First-principles data

crystal	symmetry	theory	magnetization M [μ_B/atom]
hexagonal MnMo<sub>2</sub>O<sub>7</sub>	P-6m2, No. 187	DFT-r2SCAN	0.00
tetragonal KAuBr<sub>3</sub>	I4/mmm, No. 139	r2SCAN+rVV10	0.00
tetragonal Gd<sub>6</sub>N<sub>3</sub>Cl<sub>4</sub>F<sub>5</sub>	P-4m2, No. 115	DFT-r2SCAN	0.00
tetragonal TiTaTc	I4mm, No. 107	r2SCAN+rVV10	0.00
CuFeS2	Pna21	DFT-r2SCAN	0.00
tetragonal CrAu<sub>4</sub>	I4/m, No. 87	DFT-r2SCAN	0.00
tetragonal RbFe<sub>2</sub>Cl<sub>2</sub>F<sub>5</sub>	I4/mmm, No. 139	DFT-r2SCAN	0.00
hexagonal CsPt<sub>2</sub>Hg<sub>3</sub>	P6/mmm, No. 191	r2SCAN+rVV10	0.00